Computed values

DFT-r2SCAN run on Ga at the Mo Σ3 (111) symmetric tilt GB with [1-10] tilt axis (bcc), most stable interstitial site, one solute atom per 0.69 nm² (remark: this method missed its lab check) finished: segregation energy from a substitutional site in bulk Mo (negative if bound) = -0.02 eV
DFT-r2SCAN run on Hf at the Mo/TiN coincidence phase boundary, (110) plane of Mo against the Ti-terminated (111) plane of TiN, substituting on the most compressed Mo site, one solute atom per 0.98 nm², matched at 14:13 surface cells, rotated by 0.8°, TiN strained by 0.2% and -2.7% (remark: not checked against measurements; an idealized interface, with no sites tried inside the TiN) finished: segregation energy from a substitutional site in bulk Mo (negative if bound) = 0.16 eV